Calculated properties

1. orthorhombic Hf2Ti2Al3 in Cmmm, no. 65, neutral antisite Al on the Hf sublattice, 28-atom cell: mBEEF mean density of states in a window of roughly ±0.4 eV centred on E_F 0.619 states/eV per atom
2. monoclinic TaWSi4 in C2/m, no. 12, Sb on the Si site (next to 5 Si, 4 Ta and 1 W), 1 in 24: PBEsol substitutional energy 1.72 eV
3. orthorhombic Rh5Sn in Cmmm, no. 65, neutral Rh monovacancy (site 3 of 3), 36-atom cell, Rh-rich: LDA (remark: doubtful: it includes the strain energy of another functional's geometry) defect formation enthalpy ΔH_f 2.03 eV
4. rhombohedral CrIr2Pd in R-3m, no. 166, (11-20) surface plane, 13.4 Å film: rMS-RPBEl E_vac − E_F 4.53 eV
5. InN, neutral In monovacancy, 36-atom cell: r²SCAN total spin magnetic moment of the cell 3.075 Bohr magnetons, maximum local spin moment 0.540 Bohr magnetons
6. Mg2TiIr5B2 in P4/mbm, N substituting for B, 1 in 8: HSE06 substitutional energy 4.00 eV
7. monoclinic ordered In0.5Al0.5Se in C2/c, no. 15, (100) surface plane, 12.0 Å film: r²SCAN electron affinity 5.12 eV
8. orthorhombic ordered Mg0.5Zn0.5S in Pnma, no. 62, (010) surface plane, 7.3 Å film: HSE06 (remark: doubtful: the cells may differ in a second way, such as a distortion that only some of them made, so their differences needn't come from the stated change) electron affinity 2.97 eV
9. monoclinic AgSnSi2Te4 in P2/m, no. 10: BEEF-vdW mean density of states in a window of roughly ±0.4 eV centred on E_F 0.344 states/eV per atom
10. tetragonal Ta4Ir5Zn in P4/mmm, no. 123, (101) surface plane, 11.4 Å film: HSE06 E_vac − E_F 4.26 eV
11. ZnGa2SeTe3 in P1: PET-OMat-S (machine-learned potential) Debye temperature derived from elastic moduli 206.1 K
12. cubic CoPt3 in Pm-3m, no. 221, Hf on the Co site, 1 in 8: PBEsol mean density of states in a window of roughly ±0.4 eV centred on E_F 1.293 states/eV per atom, spin polarization near the Fermi level -42.84 %, total spin magnetic moment of the cell 19.39 Bohr magnetons, maximum local spin moment 2.002 Bohr magnetons
13. monoclinic Ir3Se2Te4 in C2/m, no. 12: MS1 mean density of states in a window of roughly ±0.4 eV centred on E_F 0.203 states/eV per atom
14. monoclinic ZrPt5 in P2/m, no. 10: PET-OMat-S (machine-learned potential) V/N 16.3 Å^3/atom
15. tetragonal Sr3Al2O6 in I4/mmm, no. 139: rigid-ion Morse (force field) isotropic shear modulus μ (Hill approximation) 35.81 GPa, Young's modulus (Voigt–Reuss–Hill average) 97.71 GPa, C11 157.9 GPa, C12 154.1 GPa, C13 64.43 GPa, C33 202.2 GPa
16. tetragonal BaGaSbF in P4/nmm, no. 129, (100) surface plane, 7.2 Å film: r2SCAN+D3(BJ)-ATM+SOC (remark: doubtful) E_vac − E_F 3.04 eV